Computed values

When Nb1 Pb1 Sn2 Ti2 Zr3 (Amm2) is calculated with LDA (remark: doubtful: it includes the strain energy of another functional's geometry), the energy of mixing from Zr3Ti3Sn2Pb and Zr3Nb3Sn2Pb in the P-62m structure is -17.82 meV/atom.
We ran OFR2 on Nb2 Pb1 Sn2 Ti1 Zr3 (Amm2) (remark: doubtful: it includes the strain energy of another functional's geometry) and found that its energy of mixing from Zr3Ti3Sn2Pb and Zr3Nb3Sn2Pb in the P-62m structure is -14.93 meV/atom.